DFT results

At the r2SCAN level, a Ga atom (bonded to 5 O; 2.53 Å from the defect) at interstitial H (charge +1; as a hydroxyl; nearest metals Ga at 2.4 Å, Ga at 2.5 Å, Zn at 2.9 Å, In at 3.1 Å and Ga at 3.2 Å) in a-In–Ga–Zn–O with cation ratio In:Ga:Zn = 1:2:1 (remark: not checked against measurements; a learned potential made the glass; without the cell's charged background, about 0.2 eV higher per unit of positive charge; with the core hole its sign may differ) shows a Ga 1s XPS binding energy shift (initial-state approximation) referenced to the mean of all Ga sites in the defect-free film of 0.08 eV and an initial-state ΔBE(Ga 1s) vs. the same atom without the defect of 0.38 eV.
According to r2SCAN+rVV10, a free-standing (10-10) film of 6 cation layers cut from wurtzite (P63mc) GaN (2×1 cell, bare) (remark: this method missed its lab check) has an interlayer relaxation between cation layers 1 and 2 relative to the bulk (numbered from the surface, averaged over both faces) of -2.7 %, an interlayer relaxation between cation layers 2 and 3 relative to the bulk (numbered from the surface, averaged over both faces) of -0.5 % and an interlayer relaxation between cation layers 3 and 4 relative to the bulk (numbered from the surface, averaged over both faces) of -0.3 %.
At the r2SCAN level, Si-substituted AlP (F-43m, 1.56% Si occupancy on the P site, 3.8×10²⁰ cm⁻³) (ordered neutral dopants, r2SCAN lattice parameters of the pristine host, site symmetry -43m, spin-orbit coupling neglected) (remark: not checked against measurements; another form is close in energy, and other methods may prefer it; its carriers are neither clearly free nor bound; the valence band edge is ill-defined) shows a computed mean energy of the majority-spin in-gap impurity band above the valence band maximum of 0.08 eV, a computed lower edge of the majority-spin in-gap impurity band relative to the VBM of -0.05 eV, a computed top of the majority-spin in-gap impurity band relative to the VBM of 0.18 eV, a fractional occupancy f of the majority-spin impurity band within the gap of 99 %, an in-gap IB weight on Si (majority spin, ↑) of 16 % and an in-gap IB weight on the NN atoms of Si (majority spin, ↑) of 12 %.
At the HSE06 on r2SCAN geometries level, a Zn atom (bonded to 5 O at 1.98 to 2.17 Å) in amorphous In-Ga-Zn oxide (In:Ga:Zn = 3:1:1) (defect-free, quenched sample 7) (remark: such values missed their lab check; a learned potential made the glass) shows a ⁶⁷Zn quadrupole coupling constant (C_Q) of 23.4 MHz.
At the HSE06 on r2SCAN geometries level, the recoil ejection of SiHF from the surface of H-passivated Si(110) (initially one H per top-layer Si) with HF added at a coverage of 0.8 nm⁻² (SiHF recoiling as a unit along the outward normal, bound to the surface by 2 Si–Si bonds, its Si initially 1.45 Å below the uppermost atom, 1.25 nm² supercell at 0 K) (remark: the same calculation in r2SCAN missed its lab check on differences between elements' cohesive energies) shows a single-point removal energy of neutral SiHF with no geometry optimization of 4.67 eV.
According to HSE06, the point defect Arᵢ in BN [F4̄3m, No. 216] has an Ar–N nearest-neighbour bond length for charge +2 of 1.68 angstrom, an Ar–B nearest-neighbour bond length for charge +1 of 1.58 angstrom, an Ar–B nearest-neighbour bond length for charge 0 of 1.49 angstrom and an Ar–B nearest-neighbour bond length for charge -2 of 1.58 angstrom.
According to optB88-vdW//rev-vdW-DF2, CH₃OH(a) → CH₃(a) + OH(a) on oxygen-precovered molybdenum (110) at 10.7 O nm⁻² (1.12 nm² of surface per periodic cell) (remark: not checked against measurements; the layer has a lower arrangement that the search missed) has a reaction energy for separately adsorbed reactants and products of -1.26 eV.
At the r2SCAN+rVV10//rev-vdW-DF2 level, surface-bound Al(CH₃CH(CH₂)CH₃)2(Me-amd) on RuAl(110) terminated by both aluminum and ruthenium atoms (Me-amd: N,N'-dimethylacetamidinate) (remark: the same calculation in rev-vdW-DF2 missed its lab check; the slab's lower magnetic state isn't used) shows an energy of adsorption (negative = exothermic) of -3.11 eV and a formation energy relative to Al(s), CH₄(g), NH₃(g) and H₂(g) of 6.53 eV.
According to r2SCAN-D4//ωB97X-D3(BJ), a ligand-transfer intermediate in the gas-phase reaction BBr₃ + BCl₃ → BBr₂Cl + BBrCl₂ (on the singlet surface, new bonds made with the old ones still present) (remark: not checked against measurements) has a H_rel (298 K, separated reactants as zero) of 60.7 kJ/mol.
According to LDA, anatase TiO₂ co-doped with 1 Dy on Ti and 1 F on O sites per 16 formula units (most favorable arrangement found, P1 symmetry, no external stress, a ≤ b in the ideal anatase frame) (remark: the same calculation in r2SCAN+rVV10 missed its lab check; functionals give different space groups; the cell is polar, so this may be a frozen ferroelectric's response) has a frequency of the a-polarised soft phonon of 252 cm⁻¹, a b-axis soft-mode frequency of 31 cm⁻¹, a polar soft-mode frequency ωSM along c of 316 cm⁻¹, an a-axis soft-mode contribution normalized to the a-axis ionic dielectric constant of 0.50, a fractional soft-mode contribution to ε_ion along b of 0.59 and a c-axis soft-mode contribution normalized to the c-axis ionic dielectric constant of 0.23.
According to B3LYP-D4/C-PCM with no outer waters, the [Hf(C₆H₄O₂)(H₂O)₆]²⁺ complex in water (dodecahedral, singlet, ligand bound by 2 phenolic O; ligand, in any protonation state: catecholate) has an O–H bond length for the most positively charged H of 0.972 angstrom, a zero-point energy of 621.5 kJ/mol and a Hf coordination number of 8.
At the PBEsol level, randomly placed As atoms on Cu sites in Cu [Fm-3m] (2.9 per 100 lattice sites) shows a typical As–As nearest-neighbor distance of 3.99 angstrom, a typical separation of As from its nearest Cu neighbour of 2.52 angstrom and a typical Cu–Cu nearest-neighbor distance of 2.50 angstrom.